DFT results

polar orthorhombic (Pca21) HfO2 with Gd on 6.25% of the cation sites and compensating vacancies on 1.56% of the O sites (clamped to the polar phase's (111) plane at +1% biaxial strain, in its own lowest orientation, one quasi-random Hf30Gd2O63 cell) was studied in r2SCAN+rVV10, where its volume per cation site equals 33.95 Å³ and its mean in-plane stress (positive if tensile) equals 3.7 GPa. Within ωB97M-V//ωB97X-D3(BJ), the gas-phase dissociation Co(CO)(NO)(py)⁻ → Co(CO)(py) + NO⁻ (py: pyridine) (remark: not checked against measurements; spin-contaminated) is found to have a dissociation energy at 0 K of 2.38 eV. Within rev-vdW-DF2, solid Mn(C14H23)2 (C14H23 has SMILES CC(C)c1cc(C(C)C)c(C(C)C)[cH-]1) (molecular crystal, space group P-1, Z = 1 in the primitive cell) (remark: this method missed its lab check on differences between like compounds; this functional's sublimation energies depend on the pseudopotentials) is found to have a sublimation enthalpy at 298 K of 147.9 kJ/mol. A surface Ge atom (bonded to 3 Ge, and to O of the adsorbate; 0.6 Å below the adsorbate-free surface's top heavy atom) beside the adsorbed product of the step AlMe2(OiPr) → AlMe(OiPr)* + Me* on bare (100)-oriented germanium surface with asymmetric dimers in a primitive (2×2) pattern (adsorbed at an areal density of 0.78/nm²) was studied in PBEsol ΔSCF on r2SCAN+rVV10 geometries (remark: its lab check passed, but had no case like this; a 3p hole stands in for the 3d one; the product may have lower forms), where its core-level Ge 3d5/2 binding energy (from the vacuum level of the adsorbate-free surface, calibrated to one measured line) equals 34.29 eV and its core-level Ge 3d5/2 binding-energy shift (relative to the substrate's own line) equals 0.47 eV.